DFT (LDA) run on Na2CoS2 (space group Ibam) finished: D(E) averaged from about 0.4 eV below to about 0.4 eV above E_F = 0.783 states/eV per atom, spin polarisation near the Fermi level = -18.99 %, highest spin moment of any atom = 1.681 μ_B
WC run on Ba2RuRhGe2 (space group P-4m2), Rh-site Ni (NiRh), 1 in 4 finished: D(E) averaged from about 0.4 eV below to about 0.4 eV above E_F = 0.606 states/eV per atom
DFT (r2SCAN) run on PbRu2TiO6 (space group R3) finished: D(E) averaged from about 0.4 eV below to about 0.4 eV above E_F = 0.408 states/eV per atom, spin polarisation near the Fermi level = -78.35 %, highest spin moment of any atom = 0.802 μ_B
DFT-PBEsol run on TaMo3Si2Ge6 (space group Pm), Ti substituting for Mo (next to 5 Ge and 4 Si), 1 in 6 finished: D(E) averaged from about 0.4 eV below to about 0.4 eV above E_F = 0.361 states/eV per atom